When conduction electrons in Ga₄SnSb₂Te (space group I4̄2m) is calculated with r2SCAN+SOC (remark: The undoped crystal's own electrons and holes change the coefficient by 10 μV/K or more up to 10¹⁸ per cm³ at 600 K and up to 10¹⁹ at 900 K, and the second set's often at heavier doping and lower temperature too. Those values hang on the gap, and on giving electrons and holes the same relaxation time. r2SCAN usually makes a gap too narrow. HSE06 gives these bands a gap of 0.63 eV), the Seebeck coefficient at 900 K (doping 1e+18 per cm³) is -227 μV/K, the Seebeck coefficient at 900 K (doping 1e+19 per cm³) is -299 μV/K and the Seebeck coefficient at 900 K (doping 1e+20 per cm³) is -188 μV/K.
We ran HSE06+SOC on conduction electrons in ABBF (space group R3) and found that its Seebeck coefficient at 900 K (doping 1e+18 per cm³) is -566 μV/K, its Seebeck coefficient at 900 K (doping 1e+19 per cm³) is -368 μV/K and its Seebeck coefficient at 900 K (doping 1e+20 per cm³) is -182 μV/K.
We ran r2SCAN+SOC on conduction electrons in ordered Mg₀.₂₅Hg₀.₂₅Cd₀.₅Se (space group I4̄2m) and found that its Seebeck coefficient at 900 K (doping 1e+18 per cm³) is -374 μV/K, its Seebeck coefficient at 900 K (doping 1e+19 per cm³) is -191 μV/K and its Seebeck coefficient at 900 K (doping 1e+20 per cm³) is -68 μV/K.
We ran HSE06+SOC on electrons in BaAl2Si2 (space group Pnma) and found that its Seebeck coefficient at 900 K (doping 1e+18 per cm³) is -11 μV/K, its Seebeck coefficient at 900 K (doping 1e+19 per cm³) is -14 μV/K, its Seebeck coefficient at 900 K (doping 1e+20 per cm³) is -40 μV/K and its Seebeck coefficient at 900 K (doping 1e+21 per cm³) is -47 μV/K.
When conduction electrons in molybdenum disulfide (space group P6₃/mmc) is calculated with HSE06+SOC, the Seebeck coefficient at 900 K (doping 1e+18 per cm³) is -723 μV/K, the Seebeck coefficient at 900 K (doping 1e+19 per cm³) is -525 μV/K, the Seebeck coefficient at 900 K (doping 1e+20 per cm³) is -329 μV/K and the Seebeck coefficient at 900 K (doping 1e+21 per cm³) is -153 μV/K.
We ran r2SCAN+SOC on electrons in CsGaHP3O10 (space group C2) and found that its Seebeck coefficient at 900 K (doping 1e+18 per cm³) is -546 μV/K, its Seebeck coefficient at 900 K (doping 1e+19 per cm³) is -349 μV/K and its Seebeck coefficient at 900 K (doping 1e+20 per cm³) is -165 μV/K.
We ran r2SCAN+SOC on holes in RbLi(BH4)2 (space group Cmc21) (remark: The holes are so heavy that they may hop rather than move in bands, which the calculation assumes) and found that its Seebeck coefficient at 900 K (doping 1e+18 per cm³) is 905 μV/K, its Seebeck coefficient at 900 K (doping 1e+19 per cm³) is 707 μV/K, its Seebeck coefficient at 900 K (doping 1e+20 per cm³) is 508 μV/K and its Seebeck coefficient at 900 K (doping 1e+21 per cm³) is 309 μV/K.
When hole transport in Ga₃AsTeSe₂ (space group Cm) is calculated with r2SCAN+SOC (remark: The undoped crystal's own electrons and holes change the coefficient by 10 μV/K or more up to 10¹⁸ per cm³ at 600 K and up to 10¹⁹ at 900 K, and the second set's often at heavier doping and lower temperature too. Those values, of which some even have their sign reversed, hang on the gap, and on giving electrons and holes the same relaxation time. r2SCAN usually makes a gap too narrow. HSE06 gives these bands a gap of 0.85 eV), the Seebeck coefficient at 900 K (doping 1e+18 per cm³) is -103 μV/K, the Seebeck coefficient at 900 K (doping 1e+19 per cm³) is 302 μV/K, the Seebeck coefficient at 900 K (doping 1e+20 per cm³) is 232 μV/K and the Seebeck coefficient at 900 K (doping 1e+21 per cm³) is 76 μV/K.